Computed values

Calculations on Ca6CuPb2P (P2_1/c, #14) with PBE yield a density of 3.91 g/cm³, an energy above competing phases of 100 meV/atom, a cohesive energy of 2.98 eV/atom and a states at Fermi level of 0.03 per eV per atom. With r2SCAN, we obtain for PdTa2S6 (C2/m, #12) a density of 6.47 g/cm³, an energy above competing phases of 47 meV/atom and a cohesive energy of 5.12 eV/atom. Calculations on Na2CdO2 (P2_1/c, #14) with r2SCAN yield a density of 4.22 g/cm³, an energy above competing phases of 18 meV/atom and a cohesive energy of 3.11 eV/atom. With r2SCAN, we obtain for Li4Zr2Br9Cl3 (P1) a density of 3.50 g/cm³, an energy above competing phases of 7 meV/atom and a cohesive energy of 3.65 eV/atom. Calculations on LiMnCo2 (Fm-3m, #225) with r²SCAN+rVV10 yield a density of 6.78 g/cm³, a cohesive energy of 3.48 eV/atom and a states at Fermi level of 0.83 per eV per atom. Calculations on NiMoN2 (P6_3/mmc, #194) with r2SCAN yield a density of 8.05 g/cm³ and a cohesive energy of 5.29 eV/atom. With PBE, we obtain for K2AgVS4 (Fddd, #70) a density of 2.77 g/cm³, an energy above competing phases of -32 meV/atom and a cohesive energy of 3.70 eV/atom. With PBE, we obtain for NaCuFeF6 (C2/c, #15) a density of 3.73 g/cm³ and a cohesive energy of 3.90 eV/atom.